Crystal  Symmetry  Case  Theory  Remark  Result
the gas-phase dissociative ionization e⁻ + Ga(EtCp)Me2 → GaMe2 + EtCp⁺ + 2 e⁻  -  -  B2GP-PLYP-D3(BJ)//ωB97X-D3(BJ)  not checked against measurements; a ground state's spin is unsure  0 K thermochemical threshold energy 10.84 eV
Si substituting for Mo at the coincidence interface of tetragonal MoSi2(110) with Si-terminated 3C-SiC(111)  -  one antisite atom per 0.71 nm², matched at 4:9 surface cells, rotated by 0.1°, SiC strained by -2% and -2.3%  GGA-PBEsol  not checked against measurements; an idealized interface, with no sites tried inside the SiC  lowest segregation energy, referenced to a substitutional site in bulk MoSi2 (negative values favour segregation) -3.27 eV
the gas-phase reaction Al(CH3CH(CH2)CH3)2(MeCp) → Al(CH3CH(CH2)CH3)(CH3CHCH2)(MeCp) + CH3  -  -  a collision-limit estimate on PBE0-D3(BJ) with Lindemann falloff  not checked against measurements  log k upper limit (base 10, k in s⁻¹) at 300 °C and 100 Pa N2 -10.0
amorphous indium gallium zinc oxide with an atomic ratio of In:Ga:Zn = 1:4:1  -  O atom (bonded to 1 In and 3 Ga at 1.92 to 2.52 Å), undefected host, quenched structure no. 1  HSE06 on r²SCAN geometries  such values missed their lab check; a learned potential made the glass  C_Q(¹⁷O) 2.33 MHz
amorphous In-Ga-Zn oxide (In:Ga:Zn = 4:2:3)  -  O atom (bonded to 2 Ga and 1 Zn; 2.68 Å from the defect) at interstitial H (charge -1; as H on metal; nearest metals Ga at 1.8 Å, In at 1.8 Å, Zn at 2.5 Å, In at 2.8 Å and Ga at 2.8 Å)  r²SCAN  not checked against measurements; a learned potential made the glass; usually not the lowest form at this charge; without the cell's charged background, about 0.2 eV higher per unit of positive charge; with the core hole its sign may differ  initial-state O 1s binding energy relative to the average for oxygen in the defect-free film -0.12 eV; initial-state O 1s core-level binding energy shift relative to the same atom in the defect-free structure -0.21 eV
a-GaZnO (Ga:Zn = 1:2)  -  O atom (bonded to 4 Zn; 2.88 Å from the defect) at an O vacancy holding one H (charge -1; as H on metal; the missing O was bonded to 4 Zn; nearest metals Zn at 1.6 Å, Zn at 1.8 Å, Zn at 1.9 Å, Zn at 2.1 Å and Zn at 2.9 Å)  LAK on r²SCAN geometries  such values missed their lab check; a learned potential made the glass; it may ionize in a larger cell; metals trap two of the electrons, and in HSE06 such forms are almost never as stable as charge +1  C_Q(¹⁷O) 2.05 MHz
Zr  P63/mmc  N migration by the interstitial mechanism, in the fastest direction, nearly isotropic, under 1 bar each of NH3 and H2, as if the solution stayed dilute and no compound formed  r²SCAN + harmonic transition-state theory  this method missed its lab check on diffusivities; beyond the dilute limit, so only a formal value  log₁₀ of the permeability Φ (atoms m⁻¹ s⁻¹) at 100 °C 38.0; log₁₀ of the permeability Φ (atoms m⁻¹ s⁻¹) at 400 °C 31.7; log₁₀ of the permeability Φ (atoms m⁻¹ s⁻¹) at 800 °C 29.1
amorphous indium gallium zinc oxide with an atomic ratio of In:Ga:Zn = 2:1:1  -  Zn atom (with a share of the trapped electrons; neighbours O at 1.92 and 1.95 Å; nearest metal Ga at 2.45 Å; 1.55 Å from the defect) at an O vacancy (charge 0; the missing O was bonded to 1 In, 1 Ga and 1 Zn; nearest metals Zn at 1.5 Å, Ga at 1.7 Å, In at 2.1 Å, Ga at 2.9 Å and Zn at 3.5 Å)  r²SCAN  such values missed their lab check; a learned potential made the glass  ⁶⁷Zn NMR quadrupolar coupling parameter C_Q 44.8 MHz; electric-field-gradient (EFG) asymmetry η 0.45
Pd2Be  I4/mmm, #139  crystal structure from r2SCAN  HSE06 + Boltzmann transport with a constant relaxation time  the same calculation in r2SCAN missed its lab check on Hall coefficients for a constant mean free path; a component's sign depends on the scattering that is assumed  weak-field ordinary Hall coefficient at 295 K with the magnetic field along the a axis -0.764 ×10⁻¹⁰ m³/C; RH (ordinary, B → 0, B ∥ c, T = 295 K, negative if electron-like) -0.292 ×10⁻¹⁰ m³/C; 295 K ordinary Hall coeff. (low field, avg. over directions, − for electrons, + for holes) -0.607 ×10⁻¹⁰ m³/C
reaction HI* → H* + I* on Al/Ni-terminated NiAl(110) precovered with 4.3 I per nm²  -  A = 0.94 nm²  optB88-vdW//rev-vdW-DF2  the same calculation in rev-vdW-DF2 missed its lab check on clean surfaces' barriers; any barrier to entering the layer is left out; the top lies below the separated reactants or products  apparent activation energy relative to the gas-phase reactant -0.34 eV
Mn–Tc pair (neutral atoms, isolated)  -  lowest-energy spin-unrestricted solution found  scalar-relativistic r²SCAN  -  twice the total spin projection (2S_z) at 0.25 Å 0.00; twice the total spin projection (2S_z) at 0.3 Å 0.00; twice the total spin projection (2S_z) at 0.35 Å 0.00; twice the total spin projection (2S_z) at 0.4 Å 0.00; twice the total spin projection (2S_z) at 0.45 Å 0.00; twice the total spin projection (2S_z) at 0.5 Å 2
polar o-phase (Pca21) Hf0.5Zr0.5O2 (010) film with 6 layers of metal ions and vacuum on both sides  -  polar axis along c, alternating Hf and Zr planes, 1 NH3 adsorbed per 27 Å² surface cell on each side  r²SCAN+rVV10  not checked against measurements  layer-resolved ECoN averaged over both slab faces, cation layer 1 from the surface 6.0; layer-resolved ECoN averaged over both slab faces, cation layer 2 from the surface 6.8; layer-resolved ECoN averaged over both slab faces, cation layer 3 from the surface 6.8
3C-SiC  F-43m  B on Si's site next to N on C's site, in its lowest form at each charge  HSE  not checked against measurements  formation energy change ΔE_form of the defect in charge state 0 for a -1.5% hydrostatic change in cell volume -161 meV; formation energy change ΔE_form of the defect in charge state 0 for a +1.5% hydrostatic change in cell volume 150 meV; formation energy relative to the unstrained crystal at -2% biaxial strain in the (001) plane, most stable orientation, defect charge 0 -298 meV; formation energy relative to the unstrained crystal at +2% biaxial strain in the (001) plane, most stable orientation, defect charge 0 252 meV; strain-induced shift in formation energy for the lowest-energy defect orientation, uniaxial stress along [110], -1% strain, q = 0 -120 meV; strain-induced shift in formation energy for the lowest-energy defect orientation, uniaxial stress along [110], +1% strain, q = 0 21 meV
intermediate in the aqueous cleavage of the Si-O bond of Si(CH3)3-OSi(OH)3 (a cluster model of a silylated oxide or low-k film) by HO2⁻ (keeping its O-O bond)  -  3 further explicit waters, etchant at 1 mol/L, associative path; at this point: adduct  ωB97M-V/SMD//B3LYP-D4  -  Wiberg bond index (WBI) for the Si-O bond to the departing group 0.43; partial charge on the central Si from IAO population analysis 1.50 e; IAO partial charge of the leaving oxygen atom -1.03 e
the reaction MoCl* + H* → Mo* + HCl* on Mo(110)  -  -  r²SCAN+rVV10//rev-vdW-DF2  this method puts whole depositions too far uphill  reaction energy at infinite separation of the adsorbed species 2.36 eV
bare monoclinic WO3(001)  -  ordered monolayer of the carboxylic acid C3H6O2 (R-COOH → RCOO* + H*, R = ethyl, H* on a surface anion)  r²SCAN+rVV10 on rev-vdW-DF2 geometries  this kind of calculation missed its lab check; at one density or more, protons moved, so the layer isn't quite the equation's product  optimal packing density in terms of energy per molecule, comparing 1.84 and 3.69 3.69 molecules/nm²
AlN(0001) slab with three F adatoms per four first-layer Al atoms  -  Si atom (in Cl3Si; bonded to 3 Cl, and to F of the surface) of reacted SiCl4 (split into Cl3Si (on F) and Cl (on Al)), areal coverage of 1.00 per square nanometer  r²SCAN ΔSCF on r²SCAN+rVV10 geometries  its lab check passed, but had no case like this; the slab has an unscreened polarization field; the slab's own field lowers the top's lines by roughly 0.55 eV against the substrate's; other products may be lower  Si 2p3/2 core-electron binding energy (CEBE) from the adsorbate-free substrate's vacuum level on a scale anchored to one measured line 110.97 eV
silicon dangling bond back-bonded to three carbon atoms near the interface of Al2O3 with the (0001) face of 4H-SiC  -  0.8 Å into the 4H-SiC from interface 1, the Si face, (0001), of 4H-SiC against Al2O3, total charge 0, reaction: Si• + HF → Si-F + H  HSE  one path at one site in one model; not checked against measurements  initial-state energy on the reaction path, measured from the bare neutral dangling bond and isolated HF -0.26 eV; ΔEFS vs. DB⁰ + HF(g) -0.04 eV; ΔE_rxn (separated reactants → separated products) -0.59 eV
aqueous equilibrium C2H10N2²⁺ ⇌ C2H9N2⁺ + H⁺  -  ligand, in any protonation state: ethylenediamine  r²SCAN-D4/SMD//B3LYP-D4 with 12 explicit outer waters  the method's mean absolute error on like measurements is 2.0 log units; a structure keeps a stray imaginary mode  acid dissociation constant (pKa) at 25 °C 5.5
gaseous AlFI2  -  -  ωB97X-D3(BJ)  -  permanent dipole moment 0.93 D
gas-phase reaction POCl3 + HF → POFCl2 + HCl  -  -  transition-state theory on PBE0-D3(BJ)  not checked against measurements; the barrier from the reactants' complex may be much higher  log10(k′/s⁻¹), with k′ the pseudo-first-order rate constant at 100 Pa co-reactant and 200 °C -17.6; log10(k′/s⁻¹), with k′ the pseudo-first-order rate constant at 100 Pa co-reactant and 300 °C -13.9; log10(k′/s⁻¹), with k′ the pseudo-first-order rate constant at 100 Pa co-reactant and 400 °C -11.4
HCOO* → HCO* + O* on Co(0001)  -  -  harmonic transition-state theory on RPBE//rev-vdW-DF2  -  log10 of the forward rate constant in s⁻¹ at 200 °C 0.7; log10 of the forward rate constant in s⁻¹ at 300 °C 2.7; log10 of the forward rate constant in s⁻¹ at 400 °C 4.2; 300 °C reverse rate constant per site at unit coverages, log10(k/s⁻¹) 7.2
otherwise H-passivated Si(110) surface  -  reaction SiH2CH3* + H* → SiH2* + CH4(g) (elimination from an adsorbed fragment; the group's CH3 leaves with the other site's H) at two bonded surface atoms (Si-SiH2CH3 and Si-H), simulation cell of area 1.25 nm²  RPBE//r²SCAN+rVV10  not checked against measurements; other bonds change too; the path's product lies well above the lowest  E(separated products) − E(initial state) 1.83 eV; E_des of the gas-phase product -0.07 eV
SiH3CH3 adsorbate on CoSi2(111), Si-terminated  -  -  detailed balance with unit sticking on optB88-vdW//rev-vdW-DF2  the same calculation in rev-vdW-DF2 missed its lab check on binding energies  log10 k_des (s⁻¹) at 200 °C 11.5; log10 k_des (s⁻¹) at 300 °C 11.9; log10 k_des (s⁻¹) at 400 °C 12.2